one Cs atom on suspended single-layer 1T-PtS2 with a closest-spaced pair of V_S, one per face, at the transition state for passing through | r²SCAN+rVV10 | distance from the sheet's mid-plane: 0.50 Å | Bader charge of Cs: 0.79 e | Hirshfeld moment of Cs: 0.02 μB | net spin moment: 1 μB | shortest Cs-Pt distance: 2.97 Å | shortest Cs-S distance: 3.50 Å
one F atom on free-standing graphene with a single C vacancy whose 3 rim atoms are replaced by N, where it lands | r²SCAN+rVV10 | distance from the sheet's mid-plane: 1.72 Å | Bader charge of F: -0.60 e | magnetic moment in the PAW sphere of F: 0.00 μB | shortest distance from the guest F to the sheet's C: 1.47 Å | largest displacement of an atom of the sheet: 0.67 Å | net spin moment: 0.00 μB
one Cs atom on free-standing monolayer 1H-MoS2 with Nb in place of one Mo, at the transition state for passing through | r²SCAN+rVV10 | distance from the sheet's mid-plane: 0.00 Å | Bader charge of Cs: 0.56 e | Hirshfeld moment of Cs: 0.00 μB | net spin moment: 0.0 μB | shortest Cs-Nb distance: 2.48 Å | shortest Cs-S distance: 2.74 Å
one Mn atom adsorbed on 6% biaxially tensile-strained free-standing pristine monolayer 1H-WSe2, where it lands | r²SCAN+rVV10 (remark: this method missed its lab check) | distance from the sheet's mid-plane: 3.24 Å
one Cd atom on free-standing monolayer 1H-WSe2 with a vacancy of one W and all its six Se neighbours, where it lands | r²SCAN+rVV10 (remark: this method missed its lab check) | distance from the sheet's mid-plane: 0.00 Å
one Mg atom on a free-standing trigonal-prismatic (1H) MoTe2 monolayer lacking one Te atom in the upper face and the Te atom directly beneath it, at its deepest site | r²SCAN+rVV10 (remark: at its deepest site the atom has taken the place of one Mo, which it pushed off) | distance from the sheet's mid-plane: 0.00 Å | Bader charge of Mg: 1.47 e | Hirshfeld moment of Mg: 0.00 μB | net spin moment: 0.0 μB | shortest Mg-Mo distance: 2.72 Å
one Nb atom on defect-free freestanding single-layer 1T-PtS2, where it lands | r²SCAN+rVV10 (remark: this method missed its lab check) | distance from the sheet's mid-plane: 0.71 Å
one Pb atom on suspended single-layer 1T-PtSe2 with a closest-spaced pair of V_Se, one per face, where it lands | r²SCAN+rVV10 (remark: this method missed its lab check) | distance from the sheet's mid-plane: 1.98 Å
single Ga atom on free-standing monolayer 1H-MoTe2 with a single Mo vacancy, at the transition state for passing through | r²SCAN+rVV10 (remark: the highest hop lies on one face, not in the crossing) | distance from the sheet's mid-plane: 3.94 Å | Bader charge of Ga: 0.48 e | Hirshfeld moment of Ga: 0.07 μB | net spin moment: 5 μB | shortest Ga-Te distance: 2.85 Å | deformation energy of the sheet: 0.24 eV
one Si atom on free-standing monolayer H-phase MoS2 with the closest cross-face pair of S vacancies, where it lands | r²SCAN+rVV10 (remark: bonds of the sheet break open) | distance from the sheet's mid-plane: 1.30 Å | Bader charge of Si: 0.32 e | magnetic moment in the PAW sphere of Si: 0.00 μB | shortest distance from the guest Si to the sheet's Mo: 2.33 Å | largest displacement of an atom of the sheet: 0.32 Å | net spin moment: 0.00 μB
one H atom on free-standing monolayer h-BN with a four-atom hole (one B and its three neighbours), at the transition state for passing through | r²SCAN+rVV10 (remark: bonds of the sheet break open) | distance from the sheet's mid-plane: 0.03 Å | Bader charge of H: -0.54 e | magnetic moment in the PAW sphere of H: 0.01 μB | shortest distance from the guest H to the sheet's B: 1.37 Å | largest displacement of an atom of the sheet: 0.38 Å | deformation energy of the sheet: 1.23 eV
one Cs atom on suspended single-layer 1T-HfSe2 with a closest-spaced pair of V_Se, one per face, at the transition state for passing through | r²SCAN+rVV10 | distance from the sheet's mid-plane: 0.08 Å | Bader charge of Cs: 0.72 e | shortest Cs-Se distance: 3.29 Å | shortest Cs-Hf distance: 3.43 Å | deformation energy of the sheet: 2.24 eV